HSE run on 4H-SiC (space group P63mc), H_i-N_i, 4H polytype, charge +1, spin 1/2, about Cs symmetry, nucleus: Si with 1 N at 1.75 Å and 3 C at 1.84 to 1.88 Å, 1.75 Å from the atom with the most spin (remark: the isotropic part lacks core polarization) finished: ²⁹Si principal hyperfine coupling constant (smallest in magnitude) = 17.2 MHz, ²⁹Si principal hyperfine coupling constant (intermediate in magnitude) = 17.3 MHz, largest-magnitude principal value of the ²⁹Si hyperfine tensor = 18.2 MHz
HSE run on diamond cubic Si, point defect Y_i, charge 0, spin 3/2, about Td symmetry, nucleus: Si with 4 Si at 2.35 Å, 5.97 Å from the atom with the most spin, mean of 12 alike (remark: the ground state is unsure; probably depends on the cell's size; the isotropic part lacks core polarization) finished: ²⁹Si principal hyperfine coupling constant (smallest in magnitude) = -5.81 MHz, ²⁹Si principal hyperfine coupling constant (intermediate in magnitude) = -5.88 MHz, largest-magnitude principal value of the ²⁹Si hyperfine tensor = -6.41 MHz
HSE run on alpha-quartz SiO2 (space group P3221), As_Si-O_i, charge 0, spin 1/2, about C1 symmetry, nucleus: Si with 4 O at 1.61 to 1.62 Å, 2.98 Å from the atom with the most spin (remark: the isotropic part lacks core polarization) finished: ²⁹Si principal hyperfine coupling constant (smallest in magnitude) = 5.34 MHz, ²⁹Si principal hyperfine coupling constant (intermediate in magnitude) = 6.60 MHz, largest-magnitude principal value of the ²⁹Si hyperfine tensor = 7.14 MHz
HSE run on beta-Si3N4, Ge_Si-Vac_N, charge -2, spin 1/2, on the N site with 3 Si at a mean 1.74 Å, about Cs symmetry, nucleus: Si with 3 N at 1.75 to 1.80 Å and 1 Ge at 2.43 Å, 2.43 Å from the atom with the most spin, mean of 2 alike (remark: the isotropic part lacks core polarization) finished: ²⁹Si principal hyperfine coupling constant (smallest in magnitude) = -141 MHz, ²⁹Si principal hyperfine coupling constant (intermediate in magnitude) = -146 MHz, largest-magnitude principal value of the ²⁹Si hyperfine tensor = -175 MHz
HSE run on zincblende Si0.5Ge0.5, point defect Vac_Ge, an ordered alloy, charge -1, spin 1/2, about Cs symmetry, nucleus: Si with 4 Ge at 2.40 to 2.43 Å, 7.52 Å from the atom with the most spin (remark: a lower, rearranged state exists; the state is in doubt; the ground state is unsure; the isotropic part lacks core polarization) finished: ²⁹Si principal hyperfine coupling constant (smallest in magnitude) = -18.6 MHz, ²⁹Si principal hyperfine coupling constant (intermediate in magnitude) = -19.3 MHz, largest-magnitude principal value of the ²⁹Si hyperfine tensor = -32.1 MHz